{"compound": "gas-phase reaction CoCp(chd) + NH3 → Co(NH2)(chd) + CpH", "system": "chd: 1,3-cyclohexadiene", "method": "transition-state theory on r²SCAN-D4//PBE0-D3(BJ)", "remark": "not checked against measurements; the saddle lies below the separated products; a ground state's spin is unsure; the products need a change of spin; the barrier from the reactants' complex may be much higher", "log10 of the rate per molecule in s⁻¹ under 100 Pa of the co-reactant (200 °C)": -17.0, "log10 of the rate per molecule in s⁻¹ under 100 Pa of the co-reactant (300 °C)": -13.6, "log10 of the rate per molecule in s⁻¹ under 100 Pa of the co-reactant (400 °C)": -11.1}
{"compound": "amorphous In-Ga-Zn oxide (In:Ga:Zn = 3:1:1)", "system": "In atom (bonded to 5 O; to 6 O without the defect; 3.11 Å from the defect) at an O vacancy holding one H (charge +1; as H on metal; the missing O was bonded to 2 In and 2 Zn; nearest metals Zn at 1.8 Å, In at 2.2 Å, Zn at 2.6 Å, In at 3.1 Å and Ga at 3.1 Å)", "method": "r2SCAN", "remark": "such values missed their lab check, which had only other elements; a learned potential made the glass", "quadrupole coupling C_Q of ¹¹⁵In [MHz]": 257, "field-gradient asymmetry η": 0.17}
{"compound": "unsupported (001) thin film of β-phase (C2/m) Ga₂O₃ with a thickness of 6 cation layers", "system": "indexed on a 12.2 × 3.0 × 5.8 Å cell, 2×1 cell, with 2 × (O replaced by NH) on each face per 37 Å² cell", "method": "r²SCAN on r²SCAN+rVV10 geometries", "remark": "not checked against measurements", "surface energy (mean of both faces, relative to the crystal and free NH3 and H2O at 0 K) [J/m²]": 1.89, "energy relative to the bulk β (C2/m) phase and free NH3 and H2O at 0 K [meV per cation]": 367.0, "energy change from the bare film (per O replaced by NH, taking up NH3 and giving off H2O, negative if favorable) [eV]": 0.326}
{"compound": "Ir(CH₂CHCHCH₂)* + O* -> Ir(CH₂CHCCH₂)* + OH* on Ir (211)", "method": "rev-vdW-DF2", "remark": "this method puts whole depositions too far uphill", "reaction energy (each species adsorbed separately) [eV]": 0.40}
{"compound": "pristine (101) face of TiO₂ in the anatase structure", "system": "ordered monolayer of the phosphonic acid C4H11O3P (R-PO(OH)2 → RPO3H* + H*, R = butyl, H* on a surface anion), 3.45 molecules/nm², 2 per cell", "method": "r²SCAN+rVV10 on rev-vdW-DF2 geometries", "remark": "this kind of calculation missed its lab check; such changes were mostly too negative", "change in work function on coating (the step in the vacuum level, with no band bending) [eV]": -1.39}
{"compound": "bare α-Al2O3(0001)", "system": "reaction SiMe3Cl → SiMe3* + Cl* (dissociative adsorption), 1.37 nm² cell", "method": "ωB97M-V//r²SCAN+rVV10", "remark": "not checked against measurements", "adsorption energy before reaction (negative if bound) [eV]": -1.14, "reaction energy (from the separated reactants to the product) [eV]": -1.89, "reaction energy (from the separated reactants to the product, at the best site found) [eV]": -2.18}
{"compound": "(001)Si/HfSiO₄ structure", "system": "O atom (bonded to 1 Si at 1.64 Å and 2 Hf at 2.09 to 2.31 Å; 1.0 Å into the amorphous HfSiO4 from the interface) in a stack", "method": "HSE06 ΔSCF", "remark": "atoms' shifts narrowly missed their lab check; one small model of the interface", "core-level O 1s binding-energy shift (relative to the mean line inside the amorphous HfSiO4) [eV]": -0.14}
{"compound": "Co substituting for Ru at the Σ3 (112)[11̄0] symmetric tilt grain boundary in RuAl with the CsCl structure", "system": "0.87 nm² per solute atom", "method": "RPBE", "remark": "not checked against measurements", "Rice-Wang change in the work of separation per solute atom (negative if embrittling) (solute at its most stable site on either fracture surface) [eV]": -0.27}
{"compound": "CHCCHC* → CCHCC* + H* on Ru(101̄5)", "method": "harmonic transition-state theory on RPBE//rev-vdW-DF2", "log10 of the forward rate constant in s⁻¹ (200 °C)": 6.1, "log10 of the forward rate constant in s⁻¹ (300 °C)": 7.5, "log10 of the forward rate constant in s⁻¹ (400 °C)": 8.4, "log10 of the backward rate constant in s⁻¹ (300 °C, per site at unit coverages)": 5.8}
{"compound": "reaction Ni(CH2CHCH2)(Cp)* → Ni(CH2CHCH)(Cp)* + H* on Ni/Si-terminated NiSi(111)", "method": "optB88-vdW//rev-vdW-DF2", "remark": "this method puts whole depositions too far uphill", "reaction energy (each species adsorbed separately) [eV]": -1.52}
{"compound": "tetragonal P42/nmc phase of Hf₀.₅Zr₀.₅O₂ with Gd (3.12% of cation sites) and Sc (3.12% of cation sites), charge-balanced by vacancies on 1.56% of the O sublattice", "system": "zero stress, one Hf₁₅Zr₁₅GdScO₆₃ special quasirandom structure (SQS)", "method": "r2SCAN", "remark": "not checked against measurements; the tetragonal cell has distorted in this method", "shortest edge of the pseudocubic cell [Å]": 5.094, "middle edge of the pseudocubic cell [Å]": 5.117, "longest edge of the pseudocubic cell [Å]": 5.225}
{"compound": "quartz (SiO₂)", "space_group": "P3₂21, #154", "system": "carbon interstitial defect (Cᵢ), charge -1, spin 1/2, about C1 symmetry, nucleus: O with 2 Si at 1.62 to 1.63 Å, 2.76 Å from the atom with the most spin", "method": "r²SCAN on HSE06 geometries", "remark": "in a test radical the isotropic part was over 25% off the all-electron value", "isotropic ¹⁷O hyperfine coupling a [MHz]": -5.23, "axial ¹⁷O hyperfine coupling b (A∥ = a + 2b) [MHz]": -2.52}